Calculated properties

At the r2SCAN, with independent particles level, NdCuAg (space group C2/m) shows a film extinction coefficient at 248 nm of 1.74 and an index of refraction of the film at 248 nm of 1.41.

According to r2SCAN+rVV10, with independent particles, Sc3MgIn4 (space group I4/mmm) has a film extinction coefficient at 248 nm of 2.96 and an index of refraction of the film at 248 nm of 1.66.

At the r2SCAN, with independent particles level, epsilon-Fe5Al8 shows a film extinction coefficient at 248 nm of 2.86 and an index of refraction of the film at 248 nm of 2.42.

According to r2SCAN with the gap of HSE06, with independent particles, Ca5Sn2As6 (space group Pbam) has a film extinction coefficient at 248 nm of 2.41 and an index of refraction of the film at 248 nm of 2.35.

According to r2SCAN, with independent particles, L12 Cu3Ag (space group Pm-3m) has a film extinction coefficient at 248 nm of 2.01 and an index of refraction of the film at 248 nm of 1.26.

At the r2SCAN, with independent particles level, K2NiF4-type Sr2VO4 shows a film extinction coefficient at 248 nm of 0.74 and an index of refraction of the film at 248 nm of 2.10.

According to r2SCAN, with independent particles, HfCoGa (space group P-62m) has a film extinction coefficient at 248 nm of 2.68 and an index of refraction of the film at 248 nm of 1.96.

According to r2SCAN, with independent particles, HfZr5C5 (space group C2/m) has a film extinction coefficient at 248 nm of 1.88 and an index of refraction of the film at 248 nm of 2.46.

According to r2SCAN+rVV10 with the gap of HSE06, with independent particles, Na25Bi3O18 (space group P-3) has a film extinction coefficient at 248 nm of 0.52 and an index of refraction of the film at 248 nm of 1.89.

According to r2SCAN+rVV10, with independent particles, InSb4Se7 (space group P-3m1) has a film extinction coefficient at 248 nm of 2.44 and an index of refraction of the film at 248 nm of 0.92.

At the r2SCAN, with independent particles level, ScZnIn (space group P-62m) shows a film extinction coefficient at 248 nm of 2.92 and an index of refraction of the film at 248 nm of 1.45.